Calculated properties

Formula, Symmetry, Case, Theory, "Lowest phonon frequency at 25% tensile strain (small-supercell wavevectors, translational modes excluded, negative if imaginary) [THz]", "Lowest phonon frequency at 32.5% tensile strain (small-supercell wavevectors, translational modes excluded, negative if imaginary) [THz]"
GaN (gallium nitride), F-43m, "in tension along [100], other stresses relaxed", r²SCAN, 3.16, 2.16